Simulation summary

Q: What does r²SCAN give for the (100) surface of Ni2HfGe2 (P4/nmm) (3.8 Å film)?
A: The mean density of states in a window of roughly ±0.2 eV centred on E_F is 0.622 states/eV per atom.

Task: estimate the AM05 result for the (101) face of Ga1 Pt1 Zr4 (P4/mcc) (8.4 Å thin film).
Answer: mean density of states in a window of roughly ±0.2 eV centred on E_F 1.107 states/eV per atom

Task: estimate the HSE result for a (010) film of PdZn5 (about 12 Å thick, with Cd for the outermost Zn).
Answer: mean density of states in a window of roughly ±0.2 eV centred on E_F 0.236 states/eV per atom

Task: estimate the GGA-PBEsol result for the (11-20) face of Au1 Pd2 Pt1 (C2/m) (5.6 Å thin film).
Answer: mean density of states in a window of roughly ±0.2 eV centred on E_F 1.712 states/eV per atom

Q: What does GGA-PBEsol give for the (11-20) face of C4 Nb3 W1 (R-3m) (7.8 Å thin film)?
A: The mean density of states in a window of roughly ±0.2 eV centred on E_F is 0.538 states/eV per atom.

Q: What does r²SCAN give for the (10-10) face of N3 Y2 Zr1 (P-3m1) (8.7 Å thin film)?
A: The mean density of states in a window of roughly ±0.2 eV centred on E_F is 0.341 states/eV per atom.

Task: estimate the vdW-DF3-opt2 result for the (001) face of A15 chromium (6.2 Å thin film).
Answer: mean density of states in a window of roughly ±0.2 eV centred on E_F 1.192 states/eV per atom

Q: What does GGA-PBEsol give for the (001) surface of ScPd4As2 (P42/mnm) (8.0 Å film)?
A: The mean density of states in a window of roughly ±0.2 eV centred on E_F is 0.739 states/eV per atom.